Computed values

At the DFT-HSE06 level, interstitial nitrogen near the interface of SiO$_{2}$ on Si$_{3}$N$_{4}$ (interface 1, 3.1 Å into a-Si$_{3}$N$_{4}$, charge +1: bonded to 1 N + 2 Si, charge -3: bonded to 3 Si) (remark: one site in one model; a metastable level; this method missed its lab check; includes rebonding) shows a vertical CTL (-2 → -1) referenced to the VBM of a-Si$_{3}$N$_{4}$ of 0.81 eV, a lattice relaxation energy following the vertical -2 → -1 transition of 2.56 eV and a ΔQ (-1/-2) of 3.6 amu^½ Å.